DFT results

- Ga2B3P5 in No. 8: r²SCAN mean B–neighbor distance (4 nearest neighbors) 2.020 Å